{"compound": "Nb-W-Al compound NbWAl6", "space_group": "#123", "system": "at 16 gigapascals", "method": "PBEsol", "remark": "without LO-TO splitting", "highest optical phonon frequency at Γ [cm-1]": 430}
{"compound": "ReSeTe", "system": "sheet", "method": "LDA", "remark": "without LO-TO splitting", "highest optical phonon frequency at Γ [cm-1]": 259}